Calculated properties

Crystal; Theory; Remark; d_min(adatom–Cr) at the lowest-energy adsorption site [Å]; Adsorption height at the most stable site, measured from the clean surface's topmost atom [Å]; Bader charge at the lowest-energy site [e]; Absolute value of the Hirshfeld-projected spin moment on the adatom, most stable site [Bohr magnetons]
isolated Co adatom on Cu(100) whose top layer contains Cr at a fraction of 1/4; PBEsol; the added element's arrangement is assumed; 2.21; 1.28; -0.10; 1.44